DFT results

EV93 run on BeCu2SiS4 [I-42m], +3% biaxial strain in the (100) plane finished: mean clamped-ion dielectric constant = 6.688, static refractive index n(0) averaged over directions = 2.586
r²SCAN run on K2Tl3InBr6 [C2] finished: mean clamped-ion dielectric constant = 3.884, static refractive index n(0) averaged over directions = 1.971